First-principles data

crystal  symmetry  case  theory  result
Mg5ZnO6  C2/m, no. 12  (10-1) surface plane, atoms: as cut  G₀W₀@r²SCAN, with the vacuum from r²SCAN  ionisation energy by G0W0 6.49 eV; electron affinity by G0W0 -0.28 eV
Sc2GeTe4  C2/m, no. 12  (100) surface plane  band alignment in G0W0 (on r²SCAN's bands)  ionisation energy by G0W0 5.37 eV; electron affinity by G0W0 at the most stable face 4.50 eV